First-principles data

formula  symmetry  case  theory  1D u_rms (N, 0 K, PBEsol) [Å]  1D u_rms (N, 298 K, PBEsol) [Å]
antiperovskite Ca3BiN  Pm-3m  element: N, at: R  PBEsol, harmonic  0.0601  0.082